DFT results

[r²SCAN+U] monoclinic Fe2(SO4)3: bulk modulus = 57 GPa
[r²SCAN] Pd6Au3In (P21/m, #11): bulk modulus = 162 GPa
[r²SCAN] W5Ge3 (I4/mcm, #140): bulk modulus = 256 GPa
[r²SCAN+U] SrW2O6 (C2/m): bulk modulus = 98 GPa
[r²SCAN] MgTi4N5 (Immm, #71): bulk modulus = 269 GPa
[r²SCAN] Pd7ZnP2 (I4/mmm, #139): bulk modulus = 172 GPa
[r²SCAN] Ca2BiF (P21/c, #14): bulk modulus = 42 GPa
[r²SCAN+U+rVV10] TiNb3O6 (R-3, #148): bulk modulus = 167 GPa
[r²SCAN] ZrNbN (P4/nmm): bulk modulus = 208 GPa
[r²SCAN] Ba3In2Te2S4 (Imm2, #44): bulk modulus = 32 GPa
[r²SCAN] YZr2N3 (P-3m1): bulk modulus = 231 GPa
[r²SCAN] K3InSb2 (Ibam): bulk modulus = 14 GPa